Calculated properties

cubic tungsten (Im-3m), freestanding nanowire (growth direction [110], diameter 0.8 nm), periodic cell of 14 atoms, current parallel to the wire, at 300 K
functional: PBEsol + non-self-consistent spin-orbit coupling on rescaled r²SCAN geometries
remark: not checked against measurements; functionals differ widely on its moments
conductivity ratio σ/σ_bulk assuming equal, constant relaxation times: 0.194